Relaxed structures from a DFT study of Zr(NEtMe)4 adsorbed on Si0.5Ge0.5(100), with OH on each dimer's Si and H on its Ge, on alternate sides of the row

They can include metastable forms and reference structures, such as a clean host or a free molecule. Learned potentials proposed many of the starting structures, and made any amorphous part.

A slab (C12Ge56H80N4O8Si56Zr), relaxed in r2SCAN+rVV10 with the first 64 atoms held:
217
Lattice="15.6507 0 0 0 15.6507 0 0 0 35" pbc="T T F"
H 3.106 1.932 5.044
H 12.511 1.949 5.015
H 0.802 1.977 5.049
H 4.72 1.985 5.044
H 7.021 1.953 5.046
H 8.6 1.961 5.017
H 10.97 1.971 5.021
H 14.876 1.952 5.017
H 0.786 5.855 5
H 3.148 5.877 5.029
H 4.722 5.863 5.037
H 7.016 5.871 5.036
H 8.607 5.855 5.006
H 10.966 5.875 5.018
H 12.543 5.861 5.042
H 14.841 5.87 5.036
H 0.775 9.786 5.017
H 3.144 9.796 5.021
H 4.685 9.774 5.015
H 7.051 9.777 5.017
H 8.627 9.803 5.049
H 10.931 9.757 5.044
H 12.545 9.81 5.044
H 14.847 9.778 5.046
H 0.782 13.68 5.006
H 3.14 13.701 5.018
H 4.718 13.687 5.042
H 7.015 13.696 5.036
H 8.612 13.68 5
H 10.973 13.703 5.029
H 12.547 13.688 5.037
H 14.841 13.697 5.036
Si 1.956 1.956 5.959
Si 5.869 1.956 5.959
Ge 9.782 1.956 5.959
Ge 13.694 1.956 5.959
Ge 1.956 5.869 5.959
Si 5.869 5.869 5.959
Ge 9.782 5.869 5.959
Si 13.694 5.869 5.959
Ge 1.956 9.782 5.959
Ge 5.869 9.782 5.959
Si 9.782 9.782 5.959
Si 13.694 9.782 5.959
Ge 1.956 13.694 5.959
Si 5.869 13.694 5.959
Ge 9.782 13.694 5.959
Si 13.694 13.694 5.959
Ge 1.956 0 7.343
Si 5.869 0 7.343
Si 9.782 0 7.343
Si 13.694 0 7.343
Si 1.956 3.913 7.343
Ge 5.869 3.913 7.343
Ge 9.782 3.913 7.343
Ge 13.694 3.913 7.343
Si 1.956 7.825 7.343
Si 5.869 7.825 7.343
Ge 9.782 7.825 7.343
Si 13.694 7.825 7.343
Ge 1.956 11.738 7.343
Ge 5.869 11.738 7.343
Si 9.782 11.738 7.343
Ge 13.694 11.738 7.343
Ge 7.825 0.012 8.718
Ge 0.025 3.924 8.743
Si 11.738 3.937 8.72
Si 3.892 3.963 8.709
Ge 0.003 7.832 8.728
Si 3.913 7.763 8.68
Si 11.766 7.786 8.687
Ge 7.853 11.741 8.737
Si 3.915 11.752 8.716
Si 11.716 11.782 8.702
Si 3.938 15.62 8.687
Si 11.741 15.596 8.672
Ge 7.822 3.96 8.79
Ge 7.794 7.788 8.761
Ge 15.645 11.778 8.784
Ge 15.62 15.62 8.761
Ge 11.755 1.931 9.993
Ge 3.934 1.953 9.993
Ge 3.934 9.749 10
Ge 11.766 9.77 9.985
Si 7.8 1.969 10.067
Si 15.625 1.958 10.057
Si 3.946 5.872 10.147
Si 7.809 9.775 10.054
Si 15.64 9.793 10.073
Si 11.77 13.7 10.119
Si 7.788 5.883 10.241
Ge 11.749 5.872 10.178
Ge 15.643 5.88 10.227
Ge 3.921 13.695 10.154
Ge 7.822 13.706 10.196
Si 15.616 13.704 10.221
Ge 1.941 1.924 11.372
Ge 9.769 1.95 11.381
Si 5.873 1.951 11.371
Si 13.698 1.972 11.364
Ge 9.779 9.736 11.366
Ge 1.954 9.792 11.401
Si 5.886 9.779 11.359
Si 13.702 9.767 11.36
Ge 2.017 5.865 11.626
Si 5.847 5.896 11.605
Si 13.686 5.869 11.64
Ge 1.925 13.705 11.628
Si 5.865 13.694 11.591
Ge 9.845 13.709 11.586
Si 13.669 13.723 11.566
Ge 9.749 5.912 11.654
Si 5.885 0.082 12.807
Si 13.711 0.113 12.811
Si 13.687 3.81 12.848
Si 13.695 7.931 12.84
Si 5.856 11.649 12.79
Ge 13.673 11.653 12.847
Si 1.931 0.089 12.897
Ge 1.974 3.789 12.947
Ge 5.821 3.818 12.9
Ge 9.8 3.817 12.945
Si 5.92 7.947 12.852
Ge 9.818 11.638 12.88
Ge 9.785 0.088 12.957
Ge 1.956 7.921 12.967
Si 9.757 7.95 12.953
Ge 2.001 11.655 12.99
Ge 3.933 0.634 14.078
Si 7.77 0.656 14.119
Si 15.629 0.659 14.082
Ge 11.814 0.772 14.137
Ge 15.595 3.127 14.134
Si 11.803 3.23 14.12
Si 15.594 8.51 14.126
Ge 3.997 8.618 14.117
Ge 11.757 8.57 14.122
Ge 7.781 11.04 14.059
Si 11.757 11.029 14.125
Si 4.03 11.058 14.142
Si 3.904 3.059 14.155
Ge 7.797 3.12 14.167
Si 7.816 8.582 14.153
Ge 15.617 10.974 14.162
H 3.983 0.09 15.516
H 7.771 11.658 15.465
H 11.888 0.228 15.579
H 7.769 3.636 15.622
H 15.56 3.654 15.58
O 11.926 3.881 15.644
H 11.819 8.025 15.564
H 4.053 8.152 15.596
H 15.513 11.506 15.602
O 7.763 15.648 15.643
O 15.646 15.641 15.601
H 4.963 5.91 15.654
O 15.592 7.856 15.66
O 7.852 8.072 15.715
O 4.26 11.616 15.671
O 11.85 11.67 15.655
O 3.88 3.344 15.784
H 14.723 7.707 16.046
H 3.646 4.231 16.069
H 11.015 11.778 16.118
H 6.902 15.579 16.066
H 14.801 15.602 16.057
H 11.127 3.858 16.178
H 7.329 8.545 16.419
H 4.032 11.034 16.44
H 2.693 5.873 16.454
H 2.058 9.341 16.523
H 6.233 6.601 16.642
C 5.306 6.032 16.698
H 1.848 11.062 16.82
H 5.539 5.035 17.093
C 2.094 10.108 17.299
H 6.125 11.105 17.311
C 3.043 6.004 17.498
N 4.305 6.713 17.496
H 7.863 10.888 17.494
H 1.642 7.632 17.773
H 3.19 4.995 17.919
N 3.407 10.139 17.931
C 6.89 10.644 17.938
H 4.266 12.832 17.902
H 7.95 6.642 17.954
N 6.712 9.195 18.024
H 1.293 9.892 18.022
H 2.508 12.828 18.004
H 1.059 6.076 18.327
C 1.943 6.712 18.27
Zr 4.721 8.535 18.33
H 8.77 8.927 18.317
C 3.423 12.597 18.552
C 7.826 8.631 18.799
C 7.79 7.118 18.922
H 6.869 11.123 18.931
C 3.46 11.14 19.005
H 6.84 6.769 19.338
H 2.253 6.938 19.293
H 3.463 13.253 19.424
H 8.58 6.782 19.595
H 4.389 10.993 19.571
H 2.64 10.956 19.717
H 7.842 9.085 19.802
H 4.085 6.183 20.263
N 4.719 8.161 20.353
H 5.789 9.94 20.725
C 4.358 6.92 21.023
C 5.304 9.124 21.27
H 5.243 6.514 21.541
H 2.339 7.501 21.558
H 6.081 8.653 21.889
H 4.57 9.579 21.947
C 3.22 7.063 22.03
H 2.943 6.087 22.435
H 3.504 7.701 22.869

A slab (C12Ge56H80N4O8Si56Zr), relaxed in r2SCAN+rVV10 with the first 64 atoms held:
217
Lattice="15.6507 0 0 0 15.6507 0 0 0 35" pbc="T T F"
H 3.106 1.932 5.044
H 12.511 1.949 5.015
H 0.802 1.977 5.049
H 4.72 1.985 5.044
H 7.021 1.953 5.046
H 8.6 1.961 5.017
H 10.97 1.971 5.021
H 14.876 1.952 5.017
H 0.786 5.855 5
H 3.148 5.877 5.029
H 4.722 5.863 5.037
H 7.016 5.871 5.036
H 8.607 5.855 5.006
H 10.966 5.875 5.018
H 12.543 5.861 5.042
H 14.841 5.87 5.036
H 0.775 9.786 5.017
H 3.144 9.796 5.021
H 4.685 9.774 5.015
H 7.051 9.777 5.017
H 8.627 9.803 5.049
H 10.931 9.757 5.044
H 12.545 9.81 5.044
H 14.847 9.778 5.046
H 0.782 13.68 5.006
H 3.14 13.701 5.018
H 4.718 13.687 5.042
H 7.015 13.696 5.036
H 8.612 13.68 5
H 10.973 13.703 5.029
H 12.547 13.688 5.037
H 14.841 13.697 5.036
Si 1.956 1.956 5.959
Si 5.869 1.956 5.959
Ge 9.782 1.956 5.959
Ge 13.694 1.956 5.959
Ge 1.956 5.869 5.959
Si 5.869 5.869 5.959
Ge 9.782 5.869 5.959
Si 13.694 5.869 5.959
Ge 1.956 9.782 5.959
Ge 5.869 9.782 5.959
Si 9.782 9.782 5.959
Si 13.694 9.782 5.959
Ge 1.956 13.694 5.959
Si 5.869 13.694 5.959
Ge 9.782 13.694 5.959
Si 13.694 13.694 5.959
Ge 1.956 0 7.343
Si 5.869 0 7.343
Si 9.782 0 7.343
Si 13.694 0 7.343
Si 1.956 3.913 7.343
Ge 5.869 3.913 7.343
Ge 9.782 3.913 7.343
Ge 13.694 3.913 7.343
Si 1.956 7.825 7.343
Si 5.869 7.825 7.343
Ge 9.782 7.825 7.343
Si 13.694 7.825 7.343
Ge 1.956 11.738 7.343
Ge 5.869 11.738 7.343
Si 9.782 11.738 7.343
Ge 13.694 11.738 7.343
Ge 7.827 0.002 8.718
Ge 0.027 3.925 8.745
Si 11.74 3.935 8.716
Si 3.888 3.961 8.708
Ge 0.001 7.829 8.725
Si 3.913 7.761 8.677
Si 11.765 7.791 8.688
Ge 7.851 11.745 8.74
Si 3.913 11.754 8.717
Si 11.715 11.783 8.702
Si 3.939 15.62 8.688
Si 11.738 15.59 8.672
Ge 7.821 3.957 8.787
Ge 7.795 7.797 8.761
Ge 15.648 11.781 8.787
Ge 15.621 15.629 8.764
Ge 11.758 1.927 9.986
Ge 3.932 1.953 9.995
Ge 3.929 9.746 9.995
Ge 11.758 9.775 9.989
Si 7.811 1.96 10.056
Si 15.638 1.965 10.071
Si 3.93 5.872 10.145
Si 7.802 9.783 10.061
Si 15.632 9.788 10.066
Si 11.759 13.696 10.126
Si 7.79 5.886 10.226
Ge 11.756 5.872 10.169
Ge 15.648 5.88 10.229
Ge 3.933 13.697 10.158
Ge 7.818 13.704 10.214
Si 15.615 13.712 10.22
Ge 1.954 1.945 11.401
Si 5.883 1.933 11.351
Ge 9.775 1.944 11.375
Si 13.698 1.969 11.357
Ge 1.945 9.758 11.388
Si 5.873 9.792 11.365
Ge 9.771 9.752 11.375
Si 13.699 9.77 11.358
Ge 2.009 5.874 11.649
Si 5.841 5.9 11.575
Ge 9.755 5.898 11.632
Si 13.689 5.874 11.635
Ge 1.934 13.732 11.616
Si 5.865 13.691 11.624
Ge 9.837 13.692 11.611
Si 13.663 13.724 11.561
Si 5.879 0.095 12.827
Si 13.709 0.111 12.808
Ge 5.859 3.818 12.834
Si 13.68 3.81 12.832
Si 5.877 7.942 12.825
Si 13.696 7.936 12.837
Si 5.865 11.639 12.836
Ge 13.665 11.66 12.844
Si 1.946 0.104 12.92
Ge 9.806 3.814 12.936
Si 9.765 7.933 12.917
Ge 9.803 11.625 12.936
Ge 1.995 11.653 12.91
Ge 9.782 0.088 12.956
Ge 1.99 3.81 12.993
Ge 1.939 7.923 13.012
Ge 3.937 0.703 14.109
Si 7.774 0.671 14.121
Si 15.626 0.658 14.079
Ge 11.813 0.767 14.133
Ge 15.578 3.125 14.12
Si 11.805 3.223 14.113
Si 7.802 8.495 14.086
Ge 11.751 8.545 14.108
Si 15.564 8.568 14.146
Ge 7.772 10.963 14.125
Si 11.769 11.003 14.145
Ge 15.639 11.017 14.126
Si 3.982 11.082 14.115
Ge 7.801 3.133 14.155
Si 3.988 3.155 14.153
Ge 3.984 8.623 14.155
H 3.997 0.146 15.545
H 11.815 7.963 15.527
H 15.62 11.594 15.543
O 7.786 0.019 15.647
O 15.646 0.007 15.606
H 11.89 0.229 15.577
H 15.462 3.632 15.568
H 7.755 3.669 15.597
O 11.932 3.862 15.641
O 7.832 7.844 15.613
H 4.075 8.1 15.601
H 7.733 11.49 15.571
O 4.117 11.767 15.618
O 4.273 3.722 15.68
O 15.448 8.021 15.721
O 11.91 11.617 15.681
H 2.775 5.793 16.056
H 1.035 5.984 16.15
H 6.993 7.814 16.082
H 6.935 15.595 16.088
H 14.806 15.639 16.074
H 11.152 3.796 16.199
H 14.565 7.941 16.19
H 11.122 11.589 16.23
H 3.37 11.661 16.216
H 3.58 3.606 16.338
H 14.471 5.671 16.686
H 1.665 3.681 16.829
C 1.932 5.846 16.764
H 12.771 6.033 16.921
H 14.771 11.751 17.34
C 13.75 6.051 17.416
H 1.534 11.92 17.405
C 1.807 4.519 17.519
H 4.199 7.188 17.537
N 2.093 6.997 17.641
H 3.086 9.875 17.608
H 11.969 9.151 17.675
H 14.008 10.215 17.711
N 14.127 7.38 17.873
H 11.32 7.526 17.903
N 0.443 10.249 18.042
C 14.796 10.9 18.035
H 2.682 4.318 18.142
Zr 0.45 8.175 18.094
H 0.934 4.534 18.177
H 13.707 5.328 18.246
C 3.394 7.032 18.273
C 1.5 11.208 18.254
C 11.86 8.337 18.396
C 2.847 10.537 18.449
H 3.651 11.27 18.542
H 3.631 6.104 18.809
C 13.222 7.878 18.906
H 3.44 7.839 19.003
H 14.523 11.289 19.031
H 1.278 11.833 19.137
H 11.243 8.691 19.225
H 13.701 8.719 19.424
H 2.834 9.931 19.357
H 13.081 7.104 19.678
H 1.604 6.128 20.073
N 0.706 8.002 20.152
H 14.864 5.658 20.477
H 0.182 9.975 20.625
C 1.057 6.744 20.793
C 0.357 9.019 21.122
C 15.514 5.94 21.308
H 1.747 6.939 21.63
H 15.1 8.779 21.698
H 0.196 5.028 21.809
H 1.167 9.164 21.855
H 14.919 6.513 22.021

A slab (C12Ge56H80N4O8Si56Zr), relaxed in r2SCAN+rVV10 with the first 64 atoms held:
217
Lattice="15.6507 0 0 0 15.6507 0 0 0 35" pbc="T T F"
H 3.106 1.932 5.044
H 12.511 1.949 5.015
H 0.802 1.977 5.049
H 4.72 1.985 5.044
H 7.021 1.953 5.046
H 8.6 1.961 5.017
H 10.97 1.971 5.021
H 14.876 1.952 5.017
H 0.786 5.855 5
H 3.148 5.877 5.029
H 4.722 5.863 5.037
H 7.016 5.871 5.036
H 8.607 5.855 5.006
H 10.966 5.875 5.018
H 12.543 5.861 5.042
H 14.841 5.87 5.036
H 0.775 9.786 5.017
H 3.144 9.796 5.021
H 4.685 9.774 5.015
H 7.051 9.777 5.017
H 8.627 9.803 5.049
H 10.931 9.757 5.044
H 12.545 9.81 5.044
H 14.847 9.778 5.046
H 0.782 13.68 5.006
H 3.14 13.701 5.018
H 4.718 13.687 5.042
H 7.015 13.696 5.036
H 8.612 13.68 5
H 10.973 13.703 5.029
H 12.547 13.688 5.037
H 14.841 13.697 5.036
Si 1.956 1.956 5.959
Si 5.869 1.956 5.959
Ge 9.782 1.956 5.959
Ge 13.694 1.956 5.959
Ge 1.956 5.869 5.959
Si 5.869 5.869 5.959
Ge 9.782 5.869 5.959
Si 13.694 5.869 5.959
Ge 1.956 9.782 5.959
Ge 5.869 9.782 5.959
Si 9.782 9.782 5.959
Si 13.694 9.782 5.959
Ge 1.956 13.694 5.959
Si 5.869 13.694 5.959
Ge 9.782 13.694 5.959
Si 13.694 13.694 5.959
Ge 1.956 0 7.343
Si 5.869 0 7.343
Si 9.782 0 7.343
Si 13.694 0 7.343
Si 1.956 3.913 7.343
Ge 5.869 3.913 7.343
Ge 9.782 3.913 7.343
Ge 13.694 3.913 7.343
Si 1.956 7.825 7.343
Si 5.869 7.825 7.343
Ge 9.782 7.825 7.343
Si 13.694 7.825 7.343
Ge 1.956 11.738 7.343
Ge 5.869 11.738 7.343
Si 9.782 11.738 7.343
Ge 13.694 11.738 7.343
Ge 7.825 0.001 8.722
Ge 0.025 3.925 8.745
Si 11.741 3.937 8.721
Si 3.888 3.957 8.702
Si 3.916 7.759 8.668
Si 11.767 7.793 8.696
Ge 15.647 7.83 8.724
Ge 7.853 11.747 8.741
Si 3.913 11.763 8.707
Si 11.716 11.776 8.71
Si 3.943 15.621 8.685
Si 11.739 15.588 8.678
Ge 7.823 3.956 8.786
Ge 7.796 7.8 8.762
Ge 15.646 11.78 8.787
Ge 15.617 15.626 8.762
Ge 11.759 1.929 9.992
Ge 3.935 1.951 9.992
Ge 3.935 9.754 9.965
Ge 11.766 9.771 10.013
Si 7.801 1.961 10.06
Si 15.625 1.962 10.065
Si 3.929 5.866 10.129
Si 7.815 9.786 10.063
Si 15.623 9.788 10.068
Si 11.758 13.691 10.134
Si 7.795 5.885 10.223
Ge 11.765 5.873 10.179
Ge 15.636 5.882 10.227
Ge 3.942 13.7 10.155
Ge 7.82 13.702 10.222
Si 15.616 13.711 10.22
Ge 1.958 9.754 11.349
Si 5.869 9.812 11.337
Ge 1.946 1.925 11.377
Si 5.876 1.943 11.365
Ge 9.769 1.934 11.371
Si 13.697 1.979 11.373
Ge 9.774 9.754 11.401
Si 13.707 9.769 11.394
Ge 2.006 5.88 11.621
Si 5.838 5.89 11.555
Ge 9.759 5.901 11.634
Ge 1.944 13.736 11.604
Si 5.866 13.692 11.634
Ge 9.836 13.675 11.626
Si 13.666 13.718 11.566
Si 13.694 5.88 11.663
Si 5.874 0.101 12.836
Si 13.71 0.108 12.804
Si 5.86 7.948 12.757
Si 5.873 11.632 12.842
Si 1.951 0.101 12.917
Ge 1.974 3.802 12.931
Ge 5.848 3.83 12.859
Ge 9.803 3.809 12.921
Si 13.683 3.816 12.87
Si 9.762 7.924 12.941
Si 13.722 7.935 12.888
Ge 2.014 11.644 12.863
Ge 13.656 11.669 12.877
Ge 9.777 0.081 12.957
Ge 1.94 7.931 12.97
Ge 9.805 11.618 12.98
Ge 3.933 0.727 14.116
Si 7.772 0.673 14.127
Si 15.629 0.651 14.074
Ge 11.811 0.755 14.129
Ge 15.605 3.117 14.128
Si 3.938 3.186 14.14
Si 11.785 3.206 14.114
Si 7.753 8.454 14.053
Ge 3.988 8.605 14.119
Ge 11.758 8.552 14.122
Ge 7.766 10.932 14.148
Ge 0.022 11.027 14.094
Si 3.979 11.062 14.094
Ge 7.806 3.136 14.156
Si 15.616 8.565 14.19
Si 11.761 10.998 14.209
O 7.62 7.694 15.53
H 0.113 11.662 15.489
H 3.983 0.17 15.552
H 11.889 0.223 15.575
H 15.589 3.613 15.588
H 7.776 3.672 15.602
H 4.096 8.06 15.559
H 11.802 8.051 15.584
H 7.702 11.457 15.592
O 4.067 11.726 15.615
O 15.637 15.648 15.603
O 7.776 0.035 15.657
O 4.067 3.814 15.671
O 11.832 3.817 15.661
O 0.057 8.046 15.737
H 6.715 7.547 15.821
O 11.755 11.538 15.759
H 14.786 15.624 16.05
H 10.998 3.789 16.139
H 3.252 11.723 16.124
H 6.917 15.549 16.066
H 3.279 3.764 16.22
H 12.867 6.228 16.157
H 14.538 5.676 16.29
H 14.932 7.912 16.347
H 9.423 9.059 16.374
H 12.16 10.992 16.473
H 9.936 6.605 16.579
C 13.661 5.996 16.869
H 14.676 10.298 16.869
H 14.124 11.949 17.089
C 9.679 9.194 17.435
H 13.326 5.134 17.455
H 10.183 10.164 17.501
C 10.166 6.799 17.637
C 14.302 11.001 17.619
N 13.969 7.166 17.686
N 10.614 8.161 17.845
H 10.951 6.094 17.942
H 7.752 10.044 17.908
H 0.387 6.868 17.951
N 13.035 10.482 18.12
H 9.27 6.555 18.222
H 7.842 8.307 18.182
H 0.629 11.636 18.195
C 8.4 9.24 18.262
H 11.986 12.311 18.356
Zr 12.519 8.491 18.452
C 15.128 6.948 18.562
C 15.39 11.212 18.666
H 15.03 4.803 18.907
C 12.298 11.437 18.943
H 0.028 10.265 19.129
H 15.261 7.85 19.178
H 8.632 9.417 19.315
H 11.388 10.973 19.342
C 15.022 5.733 19.476
H 15.077 11.9 19.453
H 12.878 11.79 19.803
H 14.102 5.773 20.065
H 0.218 5.704 20.164
N 12.466 8.255 20.498
H 10.699 7.132 20.561
H 14.019 9.624 20.712
C 11.438 7.556 21.244
C 13.377 9.004 21.35
H 14.873 7.465 21.671
H 11.838 6.733 21.849
H 10.905 8.236 21.927
H 12.802 9.708 21.975
C 14.263 8.153 22.257
H 14.929 8.791 22.842
H 13.67 7.566 22.959

A slab (C12Ge56H80N4O8Si56Zr), relaxed in r2SCAN+rVV10 with the first 64 atoms held:
217
Lattice="15.6507 0 0 0 15.6507 0 0 0 35" pbc="T T F"
H 3.106 1.932 5.044
H 12.511 1.949 5.015
H 0.802 1.977 5.049
H 4.72 1.985 5.044
H 7.021 1.953 5.046
H 8.6 1.961 5.017
H 10.97 1.971 5.021
H 14.876 1.952 5.017
H 0.786 5.855 5
H 3.148 5.877 5.029
H 4.722 5.863 5.037
H 7.016 5.871 5.036
H 8.607 5.855 5.006
H 10.966 5.875 5.018
H 12.543 5.861 5.042
H 14.841 5.87 5.036
H 0.775 9.786 5.017
H 3.144 9.796 5.021
H 4.685 9.774 5.015
H 7.051 9.777 5.017
H 8.627 9.803 5.049
H 10.931 9.757 5.044
H 12.545 9.81 5.044
H 14.847 9.778 5.046
H 0.782 13.68 5.006
H 3.14 13.701 5.018
H 4.718 13.687 5.042
H 7.015 13.696 5.036
H 8.612 13.68 5
H 10.973 13.703 5.029
H 12.547 13.688 5.037
H 14.841 13.697 5.036
Si 1.956 1.956 5.959
Si 5.869 1.956 5.959
Ge 9.782 1.956 5.959
Ge 13.694 1.956 5.959
Ge 1.956 5.869 5.959
Si 5.869 5.869 5.959
Ge 9.782 5.869 5.959
Si 13.694 5.869 5.959
Ge 1.956 9.782 5.959
Ge 5.869 9.782 5.959
Si 9.782 9.782 5.959
Si 13.694 9.782 5.959
Ge 1.956 13.694 5.959
Si 5.869 13.694 5.959
Ge 9.782 13.694 5.959
Si 13.694 13.694 5.959
Ge 1.956 0 7.343
Si 5.869 0 7.343
Si 9.782 0 7.343
Si 13.694 0 7.343
Si 1.956 3.913 7.343
Ge 5.869 3.913 7.343
Ge 9.782 3.913 7.343
Ge 13.694 3.913 7.343
Si 1.956 7.825 7.343
Si 5.869 7.825 7.343
Ge 9.782 7.825 7.343
Si 13.694 7.825 7.343
Ge 1.956 11.738 7.343
Ge 5.869 11.738 7.343
Si 9.782 11.738 7.343
Ge 13.694 11.738 7.343
Ge 7.822 0.005 8.718
Ge 0.026 3.922 8.746
Si 11.74 3.933 8.716
Si 3.889 3.957 8.702
Si 3.914 7.767 8.674
Si 11.767 7.793 8.689
Ge 15.649 7.83 8.724
Si 3.911 11.759 8.719
Ge 7.853 11.755 8.737
Si 11.718 11.783 8.707
Si 3.94 15.615 8.69
Si 11.742 15.588 8.678
Ge 7.822 3.956 8.782
Ge 7.795 7.799 8.757
Ge -0.001 11.779 8.793
Ge 15.616 15.622 8.765
Ge 3.928 1.948 9.989
Ge 11.755 1.927 9.991
Ge 3.93 9.754 9.994
Si 7.818 9.791 10.047
Ge 11.773 9.776 9.996
Si 7.786 1.962 10.057
Si 15.617 1.958 10.067
Si 3.939 5.87 10.124
Si 15.639 9.784 10.074
Si 11.769 13.693 10.14
Si 7.793 5.885 10.215
Ge 11.76 5.871 10.164
Ge 15.636 5.882 10.223
Ge 3.926 13.696 10.174
Ge 7.813 13.71 10.217
Si 15.622 13.71 10.234
Si 5.89 9.814 11.339
Ge 1.94 1.914 11.371
Ge 9.756 1.93 11.357
Si 5.863 1.956 11.368
Si 13.688 1.982 11.379
Ge 9.781 9.748 11.372
Ge 1.952 9.755 11.401
Si 13.712 9.763 11.375
Ge 2.015 5.875 11.604
Si 5.847 5.891 11.557
Ge 9.757 5.903 11.618
Si 13.682 5.868 11.643
Si 5.86 13.708 11.636
Ge 9.835 13.69 11.61
Si 13.678 13.714 11.587
Ge 1.931 13.729 11.654
Si 5.86 0.119 12.84
Si 13.716 0.116 12.82
Si 5.917 7.948 12.761
Si 13.717 7.924 12.848
Si 5.875 11.646 12.833
Si 1.945 0.119 12.949
Ge 1.964 3.801 12.898
Ge 5.824 3.838 12.869
Ge 9.774 3.808 12.895
Si 13.647 3.821 12.874
Si 9.787 7.93 12.918
Ge 9.81 11.621 12.93
Ge 13.693 11.639 12.881
Ge 9.766 0.086 12.953
Ge 1.973 7.896 12.997
Ge 1.981 11.635 12.951
Si 7.762 0.683 14.124
Ge 11.803 0.744 14.129
Si 15.621 0.7 14.102
Ge 3.931 0.768 14.139
Si 11.728 3.179 14.106
Ge 15.595 3.173 14.11
Si 7.812 8.489 14.061
Ge 11.771 8.542 14.123
Ge 4.047 8.607 14.098
Ge 7.781 10.956 14.118
Si 11.77 11.003 14.149
Si 3.997 11.061 14.107
Ge 7.79 3.146 14.153
Si 3.9 3.247 14.168
Si 15.602 8.452 14.183
Ge 15.645 10.927 14.194
H 15.616 3.77 15.535
H 4.266 8.082 15.528
O 7.766 0.028 15.649
O 15.605 0.073 15.646
H 4.002 0.164 15.557
H 11.871 0.228 15.58
H 7.776 3.686 15.595
O 3.975 3.957 15.643
O 7.8 7.824 15.585
H 11.803 7.975 15.554
H 7.743 11.476 15.568
H 15.606 11.485 15.632
O 4.109 11.691 15.641
O 11.607 3.627 15.702
O 15.372 7.804 15.666
O 11.886 11.638 15.677
H 11.187 4.475 15.876
H 6.937 7.757 16.004
H 14.732 15.557 16.015
H 3.28 11.794 16.114
H 6.906 15.563 16.063
H 13.313 5.293 16.209
H 11.096 11.594 16.221
H 3.212 3.923 16.275
H 0.38 7.438 16.303
H 13.854 2.826 16.824
H 3.004 6.688 16.833
H 2.852 1.823 16.937
H 1.137 2.177 16.903
H 2.457 8.366 16.87
C 13.564 5.555 17.247
H 14.041 6.536 17.193
C 2.024 2.223 17.542
C 2.546 7.449 17.471
H 11.626 6.415 17.655
C 14.1 3.22 17.819
N 14.534 4.601 17.764
N 2.287 3.628 17.862
N 1.243 6.999 17.93
H 0.321 8.889 17.996
H 4.385 3.398 18.075
H 11.751 4.717 18.13
C 12.293 5.662 18.083
H 14.897 2.593 18.238
H 3.249 7.671 18.286
H 1.503 0.321 18.407
Zr 0.765 5.004 18.372
H 13.218 3.082 18.456
C 3.526 3.804 18.623
C 1.823 1.308 18.747
C 0.503 8.032 18.662
H 3.731 4.872 18.767
H 15.162 7.63 18.904
H 12.53 5.966 19.106
H 2.741 1.183 19.321
H 1.06 1.707 19.422
H 3.496 3.332 19.611
H 2.119 9.01 19.747
C 1.166 8.517 19.945
N 0.533 4.894 20.417
H 0.521 9.24 20.449
H 14.211 4.228 20.455
H 1.34 7.683 20.626
H 2.572 5.314 20.748
H 14.124 6.647 21.022
C 14.946 4.649 21.146
C 1.667 5.055 21.306
C 14.354 5.902 21.787
H 15.122 3.89 21.925
H 1.88 4.132 21.866
H 1.515 5.855 22.043
H 13.43 5.664 22.32
H 15.04 6.356 22.503
